{"compound": "rhombohedral silver bismuth selenide", "space_group": "R-3m", "method": "DFT (LDA)", "median energy of the optical transitions [eV]": 2.165}
{"compound": "O6PbSr2Zr", "space_group": "P21/c", "method": "DFT-PBEsol", "median energy of the optical transitions [eV]": 7.192}
{"compound": "BaCdGeS4", "space_group": "P21/m", "method": "DFT (r2SCAN)", "median energy of the optical transitions [eV]": 6.325}
{"compound": "Rb3ScF6 (rubidium hexafluoroscandate)", "space_group": "Fm-3m", "method": "MVS", "median energy of the optical transitions [eV]": 17.31}